When Ta$_{2}$RhNi$_{8}$ in C2/m is calculated with DFT (r2SCAN), the volume is 11.9 Å³/atom. We ran DFT (PBEsol) on Hf3Nb3Ru4Ir2 in P4/mmm and found that its formation energy is -0.46 eV/atom. We ran DFT (LDA) on fcc Ar in Fm$\bar{3}$m (remark: doubtful) and found that its hole mass (harmonic mean over directions) is 3.281 m_e. We ran PET-OMAD-S (machine-learned potential) on Cs$_{2}$PdSe$_{2}$ in Immm and found that its lowest optical phonon at the zone centre (negative if imaginary) is 47.45 cm⁻¹. When MgZnIn4Se8 in R3m is calculated with DFT (PBEsol), the volume is 25.2 Å³/atom. We ran mBEEF on PtCuGaCd in F$\bar{4}$3m and found that its volume is 15.2 Å³/atom. We ran WC on Fe$_{8}$Al$_{3}$ in R$\bar{3}$m (spin polarization neglected) and found that its density of states within about 0.4 eV of the Fermi level is 2.037 states/eV per atom. We ran DFT (r2SCAN) on TiMo$_{3}$ in Immm and found that its volume is 15.6 Å³/atom. When TaRhCo$_{2}$ in P4/mmm ((100)-plane biaxial strain: -3%) is calculated with DFT (r2SCAN), the lattice constant c is 3.561 Å, the density is 13.57 g/cm³, the mean distance to the nearest neighbour is 2.534 Å, the shortest distance from Co to its first shell of neighbours is 2.534 Å, the longest distance from Co to its first shell of neighbours is 2.629 Å and the strain normal to the (100) plane is 2.908 %. When MgMn4Se2Te3 in I-4m2 (spins alternating (100) planes) is calculated with DFT (PBEsol), the volume is 27.3 Å³/atom. We ran hybrid DFT (HSE06) on Cu$_{3}$AgAl$_{3}$ in P1 (P1-ordered, unlike-pair fraction 42%) (remark: doubtful: it includes the strain energy of another functional's geometry) and found that its formation energy is -0.09 eV/atom. We ran rev-vdW-DF2 on VWSe2Te2 in P-6m2 and found that its volume is 22.7 Å³/atom.